Task: estimate the DFT-HSE06 result for orthorhombic BaGdAgTe₃ in Cmcm.
Answer: computed direct band gap 1.66 eV

Task: estimate the DFT-r2SCAN result for a (110) slab of monoclinic La₅In₂ in C2/c.
Answer: E_surf 0.77 J m-2

Q: What does DFT-HSE06 give for orthorhombic CsTmCdTe₃ in Cmcm (remark: 4f levels left out)?
A: The computed direct band gap is 2.27 eV.
As measured, CsTmCdTe3 (Cmcm) has a band gap of 2.01 eV (orthorhombic).

Task: estimate the r2SCAN+rVV10 result for tetragonal Th₅OsPt₄ in I4/m.
Answer: bulk modulus K 122 GPa

Q: What does r2SCAN+rVV10 give for rhombohedral Bi₁₄Te₁₃S₈ in R3?
A: The magnetic moment is 0.00 μ_B/atom.

Task: estimate the r2SCAN+rVV10 result for a (105) slab of tetragonal BaY₂O₂ in I4/mmm.
Answer: work function Φ 2.69 eV

Q: What does DFT-r2SCAN give for tetragonal La₃Zn₂ in I4/mmm (remark: the magnetic order is undecided)?
A: The largest atom-resolved magnetic moment is 0.18 μB, the magnetic polarization J is 0.04 T, the abs(P(E_F)) is 17 % and the FM stabilisation energy against the most favourable competing order is 3 meV per magnetic atom.

Q: What does DFT-r2SCAN give for the (110) surface of Pd4Au in Immm?
A: The E_surf is 1.41 J m-2.

Task: estimate the DFT-HSE06 result for orthorhombic LaInS₃ in Pnma.
Answer: computed band gap E_g 1.79 eV

Task: estimate the DFT-r2SCAN result for monoclinic CaAl₂O₄ (monocalcium aluminate) in P2₁.
Answer: magnetic moment 0.00 μ_B/atom

Q: What does r2SCAN+rVV10 give for a (101̄7) slab of geikielite (magnesium titanate)?
A: The E_surf is 1.40 J m-2.

Task: estimate the r2SCAN+rVV10 result for pyrite-type rhodium ditelluride.
Answer: bulk modulus K 109 GPa